When (1-ethyl-1,4-cyclohexadiene)(ethylbenzene)ruthenium adsorbed on a full inhibitor layer of trimethoxy(propyl)silane (bound by Si(nPr)(OMe)3 + H* → SiC5H13O2* + CH4O; 2.8 per nm²) on amorphous SiO2 with 4.1 OH per nm² (1.45 nm² cell) is calculated with rev-vdW-DF2//r2SCAN+rVV10 (remark: not checked against measurements; crowded by its periodic images; one patch of a glass that a learned potential made; the slab has a lower form), the molecular adsorption energy (negative if bound) is -0.58 eV.
When the reaction [C4H6O2]H* + RuO4 → [C4H6O2]ORuO2(OH)* at a full inhibitor layer of butanoic acid (bound by nPrCOOH + NH2* → C4H7O2* + NH3; 4.3 per nm²) on a-Si$_{3}$N$_{4}$ with 4.3 NH$_{2}$/nm² and 4.3 NH/nm² (in-plane cell area 1.16 nm², pressure of the gas 10 Pa) is calculated with transition-state theory on r2SCAN+rVV10 (remark: not checked against measurements; its edge-sharing tetrahedra may be unusually reactive; one patch of a glass that a learned potential made; the slab has a lower form; with estimated vibrations), the log10 of the net rate per site in s⁻¹, ignoring competing reactions (150 °C) is -5.7, the log10 of the net rate per site in s⁻¹, ignoring competing reactions (250 °C) is -4.5 and the log10 of the net rate per site in s⁻¹, ignoring competing reactions (350 °C) is -3.6.
When TiCl$_{2}$ (#160) is calculated with rev-vdW-DF2, the highest phonon frequency, without LO-TO splitting is 395 cm-1, the zero-point energy is 0.045 eV/atom and the vibrational entropy at 298 K per mole of formula units is 73.8 J/(mol K).
When tBuNH2 adsorbed on bare C54-TiSi2(001) (undissociated, 0.64 molecules/nm²) is calculated with r2SCAN+rVV10 (remark: not checked against measurements; the thin slab distorts; the surface is metastable, as it has a lower form), the adsorption energy (negative if bound) is -1.50 eV.
When Ge–Si bond oxidation in Ge(SiH$_{3}$)(OH)$_{2}$-SiH$_{3}$ (SiGe cluster model) by aqueous H$_{2}$O$_{2}$ (microsolvated by 6 additional H2O, c(etchant) = 1 mol/L, oxidation in multiple steps) is calculated with ωB97M-V/SMD//B3LYP-D4 (remark: this method missed its lab check), the electronic energy of the reactant complex relative to the separated reactants is -51.0 kJ/mol, the electronic energy of the first transition state relative to the separated reactants (Si-O forms and 3 H transfers) is 27.3 kJ/mol, the electronic energy of the first intermediate relative to the separated reactants (with the bond whole) is -26.5 kJ/mol, the electronic energy of the second intermediate relative to the separated reactants (with the bond broken and nothing in its place) is -37.8 kJ/mol, the electronic energy of the third transition state relative to the separated reactants (Ge-O forms, O-O breaks and 2 H transfers) is 20.0 kJ/mol and the electronic energy of the product complex relative to the separated reactants is -500.6 kJ/mol.
We ran B2GP-PLYP-D3(BJ)//ωB97X-D3(BJ) on the gas-phase dissociative electron attachment e⁻ + PN → P⁻ + N (parent molecule: phosphorus mononitride) (remark: not checked against measurements) and found that its thermochemical threshold energy at 0 K is 5.48 eV.
We ran DFT-PBEsol on the step along [001] on the (110) surface of Cu (Fm-3m) (unreconstructed, one layer high, from the vicinal (430) surface with terraces 8.8 Å wide, for the Cu atom with 6 neighbours within 3.03 Å) and found that its outward displacement from the bulk site (normal to the vicinal surface) is -0.14 Å, its mean change in its bond lengths from the bulk is -2.7 % and its centre of its occupied d states (relative to the Fermi level) is -2.30 eV.
We ran DFT-r2SCAN on an In atom (bonded to 5 O; to 6 O without the defect; 3.61 Å from the defect) at an O vacancy holding one H (charge -1; as H on metal; the missing O was bonded to 1 In and 3 Zn; nearest metals Zn at 1.5 Å, Zn at 2.0 Å, Zn at 2.1 Å, In at 2.1 Å and In at 3.5 Å) in a-InZnO (In:Zn = 1:3) (remark: not checked against measurements; a learned potential made the glass; it may ionize in a larger cell; metals trap two of the electrons, and in HSE06 such forms are almost never as stable as charge +1; without the cell's charged background, about 0.2 eV higher per unit of positive charge; with the core hole its sign may differ) and found that its initial-state In 1s binding-energy shift (relative to its element's mean in the defect-free film) is -0.29 eV and its initial-state In 1s binding-energy shift (relative to the same atom without the defect) is 0.10 eV.
When the gas-phase dissociative electron attachment e⁻ + GaEt2Cl → GaEt2 + Cl⁻ is calculated with B2GP-PLYP-D3(BJ)//ωB97X-D3(BJ) (remark: not checked against measurements), the thermochemical threshold energy at 0 K is 1.20 eV.
When Mn on the Ta site ($\mathrm{Mn_{Ta}}$) in B-Ta$_{2}$O$_{5}$ is calculated with DFT-r2SCAN, the local moment on the Mn atom (charge +1, in its PAW sphere) is 2.51 μB, the local moment on the Mn atom (charge 0, in its PAW sphere) is 2.63 μB, the local moment on the Mn atom (charge -1, in its PAW sphere) is 2.72 μB, the local moment on the Mn atom (charge -2, in its PAW sphere) is 3.63 μB and the local moment on the Mn atom (charge -3, in its PAW sphere) is 4.41 μB.
We ran DFT-HSE06 on Na on the Ga site ($\mathrm{Na_{Ga}}$) in zincblende GaSb (#216) (remark: this charge state isn't settled) and found that its distance from the Na atom to its nearest neighbour, Sb (charge 0) is 2.91 Å, its displacement of the Na atom from the lattice site (charge 0) is 1.24 Å, its distance from the Na atom to its nearest neighbour, Ga (charge -2) is 2.88 Å and its displacement of the Na atom from the lattice site (charge -2) is 2.32 Å.
When the elementary step CH$_{3}$CH$_{2}$CH$_{3}$* + * → CH$_{3}$CH$_{2}$CH$_{2}$* + H* on Ru(10$\bar{1}$1) is calculated with RPBE//rev-vdW-DF2 (remark: the reactant is unbound in this method, so this means little), the activation barrier from the adsorbed reactant is 0.76 eV.
When an isolated slab with 5 metal-atom layers built from bulk P42/nmc ZrO$_{2}$ in the (101) orientation ((a, b, c) = (3.6, 3.6, 5.2) Å for indexing, bare slab in a (1 × 2) simulation cell) is calculated with r2SCAN+rVV10 (remark: not checked against measurements), the mean bond length in cation layer 1 (counted from the surface, mean of both faces) is 2.135 Å, the mean bond length in cation layer 2 (counted from the surface, mean of both faces) is 2.157 Å and the mean bond length in cation layer 3 (counted from the surface, mean of both faces) is 2.159 Å.
When the gas-phase dissociative ionization e⁻ + GaMe2(acac) → GaMe2 + acac⁺ (rearranged) + 2 e⁻ (acac: acetylacetonato) is calculated with PBE0-D3(BJ)//ωB97X-D3(BJ) (remark: not checked against measurements), the thermochemical threshold energy at 0 K is 12.94 eV.
We ran ωB97M-V//r2SCAN+rVV10 on adsorbed CF$_{4}$ on a bare monoclinic HfO$_{2}$ ($\bar{1}$11) surface (undissociated, 0.76 molecules/nm²) (remark: not checked against measurements) and found that its adsorption energy (negative if bound) is -0.42 eV.
We ran B2GP-PLYP-D3(BJ)//ωB97X-D3(BJ) on formation of a rearranged Au(N$_{2}$)⁺ ion via e⁻ + AuCl(N$_{2}$) → Au(N$_{2}$)⁺ + Cl + 2e⁻ in the gas phase (remark: not checked against measurements) and found that its thermochemical threshold energy at 0 K is 12.21 eV.
When F on O's site in amorphous In-Ga-Zn oxide (In:Ga:Zn = 1:1:2) (mean over 3 sites with 1 In + 1 Ga + 2 Zn around the replaced O) is calculated with DFT-HSE06 (remark: a learned potential made the glass; not checked against measurements), the reaction energy of filling the O vacancy (negative if favourable) (from ½F2, charge 0 when empty and +1 when filled, Fermi level at the conduction band minimum) is -3.97 eV and the reaction energy of filling the O vacancy (negative if favourable) (from ½F2, charge +2 when empty and +1 when filled, Fermi level at the conduction band minimum) is -4.42 eV.
When the model's 8 Ga atoms bonded to two P and two Si in the GaP in a stack of epi-GaP on (001) Si with no strain relaxation is calculated with PBEsol on HSE06 geometries (remark: atoms' shifts narrowly missed their lab check; one small model of the interface), the mean initial-state Ga 2p binding-energy shift (relative to the mean line inside the GaP) is -0.43 eV, the lowest initial-state Ga 2p binding-energy shift (relative to the mean line inside the GaP) is -0.45 eV and the highest initial-state Ga 2p binding-energy shift (relative to the mean line inside the GaP) is -0.41 eV.
When the reaction cyclo[C(CH2CH3)CH2CH2CHCH]* → EtCpH* + H* on Al/Ni-terminated NiAl(110) (EtCpH: 1-ethylcyclopentadiene) is calculated with harmonic transition-state theory on rev-vdW-DF2 (remark: this method missed its lab check on barriers), the log10 of the forward rate constant in s⁻¹ (200 °C) is 8.3, the log10 of the forward rate constant in s⁻¹ (300 °C) is 9.3, the log10 of the forward rate constant in s⁻¹ (400 °C) is 10.0 and the log10 of the backward rate constant in s⁻¹ (300 °C, per site at unit coverages) is 8.1.
When an In atom (bonded to 4 O; 3.17 Å from the defect) at an O vacancy holding one H (charge -1; as H on metal; the missing O was bonded to 1 In, 2 Ga and 1 Zn; nearest metals Zn at 1.6 Å, In at 2.0 Å, Ga at 2.3 Å, In at 3.2 Å and Ga at 3.4 Å) in a-InGaZnO$_{4}$ at a low density of 5.24 g/cm³ is calculated with DFT-r2SCAN (remark: not checked against measurements; a learned potential made the glass; it may ionize in a larger cell; metals trap two of the electrons, and in HSE06 such forms are almost never as stable as charge +1; without the cell's charged background, about 0.2 eV higher per unit of positive charge; with the core hole its sign may differ), the initial-state In 1s binding-energy shift (relative to its element's mean in the defect-free film) is 0.34 eV and the initial-state In 1s binding-energy shift (relative to the same atom without the defect) is 0.17 eV.
When intact adsorbed NMe3 on clean Rh(111) (at a coverage of 1.01/nm²) is calculated with r2SCAN on r2SCAN+rVV10 geometries, the work function with the adsorbate is 3.92 eV.
We ran LAK + Boltzmann transport with a constant mean free path on Hf$_{2}$NiP (#11) (DFT-r2SCAN optimised structure, b$_{0}$ < a$_{0}$ < c$_{0}$) (remark: not checked against measurements) and found that its transverse orbital magnetoresistance Δρ/ρ (averaged over three axes, with field times mean free path at 100 T nm) is 1.8 %, its transverse orbital magnetoresistance Δρ/ρ (averaged over three axes, with field times mean free path at 1000 T nm) is 52 %, its longitudinal orbital magnetoresistance Δρ/ρ (averaged over three axes, with field times mean free path at 100 T nm) is 0.90 % and its longitudinal orbital magnetoresistance Δρ/ρ (averaged over three axes, with field times mean free path at 1000 T nm) is 22 %.
We ran HSE06 on r2SCAN+rVV10 geometries on rocksalt-structured ZnO with substitutional Mg at a cation fraction of 50% (stress-free, Zn$_{24}$Mg$_{24}$O$_{48}$ SQS supercell, one configuration) (remark: not checked against measurements) and found that its highest filled level relative to the wurtzite phase's (aligned at the anions) is 0.48 eV and its lowest empty level relative to the wurtzite phase's (aligned at the anions) is 0.85 eV.
We ran r2SCAN on r2SCAN+rVV10 geometries on the reaction Al-O + H2O → Al-OH + H-O of one molecule with one Al-O bond in amorphous HfAl2O5 (at one 1.77 Å bond picked as typical, with the attacked Al bonded to 4 O, and the leaving O to 2 Al and 1 Hf at angles of 113° and 142° to the bond) (remark: barely checked against measurements; a learned potential made the glass; other bonds change too; probably about 0.2 eV too low, to judge by coupled cluster on molecules; the search is unsure in glasses with a metal; the attacked bond doesn't fully break; a higher saddle may lie on the way) and found that its transition-state energy (relative to the free gas and the empty glass) is 1.48 eV.